Simulation summary

Crystal	System	Theory	Remark	Vertical ionization energy [eV]
gaseous ZrBr2	name: zirconium dibromide	CCSD(T)//ωB97X-D3(BJ)	not a one-electron transition, so may not be a spectrum's first strong band	7.51